Calculated properties

We ran r2SCAN meta-GGA on Fe4Pd15Ag [P4/mmm] and found that its density of states at the Fermi level is 0.61 per eV per atom.